Computed values

RPBE//rev-vdW-DF2 run on reaction Co(acac)3(g) + Al(C2H5)3(g) → CoAl(s) + 15/2 C2H4(g) + 6 CO(g) + 3 H2(g), acac: acetylacetonate (remark: this method missed its lab check, putting depositions too far uphill) finished: electronic reaction energy = 9.28 eV, reaction free energy with each gas at 1 bar (200 °C) = -2.61 eV, reaction free energy with each gas at 1 bar (300 °C) = -4.76 eV, reaction free energy with each gas at 1 bar (400 °C) = -6.90 eV
RPBE//rev-vdW-DF2 run on reaction MoH2Cp2(g) + 4/3 (CH3)2NNH2(g) → Mo(s) + 2 cyclo[CH2CH2CH2CHCH](g) + 4/3 CH3NCH2(g) + 2/3 N2(g) (remark: this method missed its lab check, putting depositions too far uphill) finished: electronic reaction energy = -2.10 eV, reaction free energy with each gas at 1 bar (200 °C) = -3.48 eV, reaction free energy with each gas at 1 bar (300 °C) = -3.77 eV, reaction free energy with each gas at 1 bar (400 °C) = -4.05 eV
RPBE//rev-vdW-DF2 run on the reaction 2 RuAl(s) + Al(C2H5)3(g) → Ru2Al3(s) + 9/4 C(s) + 15/4 CH4(g) (remark: this method missed its lab check, putting depositions too far uphill) finished: electronic reaction energy = -2.92 eV, reaction free energy with each gas at 1 bar (200 °C) = -4.37 eV, reaction free energy with each gas at 1 bar (300 °C) = -4.64 eV, reaction free energy with each gas at 1 bar (400 °C) = -4.90 eV
optB88-vdW//rev-vdW-DF2 run on reaction 9 RhSi(s) + Si3H8(g) → 3 Rh3Si4(s) + 4 H2(g) (remark: not checked against measurements) finished: electronic reaction energy = -0.64 eV, reaction free energy with each gas at 1 bar (200 °C) = -2.07 eV, reaction free energy with each gas at 1 bar (300 °C) = -2.34 eV, reaction free energy with each gas at 1 bar (400 °C) = -2.61 eV
RPBE//rev-vdW-DF2 run on reaction NiCp2(g) + SiH3CH3(g) → NiSi(s) + 2 CpH(g) + 1/2 C2H4(g) + H2(g) (remark: this method missed its lab check, putting depositions too far uphill) finished: electronic reaction energy = -1.00 eV, reaction free energy with each gas at 1 bar (200 °C) = -1.87 eV, reaction free energy with each gas at 1 bar (300 °C) = -2.05 eV, reaction free energy with each gas at 1 bar (400 °C) = -2.22 eV
rev-vdW-DF2 run on the reaction Pt(MeCp)(CH3)3(g) + SiH3N(CH3)2(g) → PtSi(s) + cyclo[C(CH2)CHCHCHCH](g) + CH3NCH2(g) + 3/2 C2H4(g) + 4 H2(g) (remark: this method missed its lab check, putting depositions too far uphill) finished: electronic reaction energy = 1.57 eV, reaction free energy with each gas at 1 bar (200 °C) = -2.44 eV, reaction free energy with each gas at 1 bar (300 °C) = -3.12 eV, reaction free energy with each gas at 1 bar (400 °C) = -3.81 eV
r²SCAN+rVV10//rev-vdW-DF2 run on the reaction TaI5(g) + 2 SiHCl3(g) + 9/2 H2(g) → TaSi2(s) + 6 HCl(g) + 5 HI(g) (remark: this method missed its lab check, putting depositions too far uphill) finished: electronic reaction energy = 6.82 eV, reaction free energy with each gas at 1 bar (200 °C) = 4.24 eV, reaction free energy with each gas at 1 bar (300 °C) = 3.74 eV, reaction free energy with each gas at 1 bar (400 °C) = 3.25 eV
rev-vdW-DF2 run on reaction RuOF4(g) + SiH(CH3)3(g) → Ru(s) + SiF4(g) + CO(g) + 2 H2(g) + 2 CH3(g) (remark: this method missed its lab check, putting depositions too far uphill) finished: electronic reaction energy = -2.89 eV, reaction free energy with each gas at 1 bar (200 °C) = -5.91 eV, reaction free energy with each gas at 1 bar (300 °C) = -6.43 eV, reaction free energy with each gas at 1 bar (400 °C) = -6.95 eV